Computed values

Sr5Rh2Zn5 (space group C2/m, No. 12)
functional: r2SCAN meta-GGA
shear modulus: 16.4 GPa
Young's modulus: 41.9 GPa
Poisson ratio: 0.28
density: 4.95 g/cm³
hydrostatic bulk modulus: 31.2 GPa
universal anisotropy index: 0.34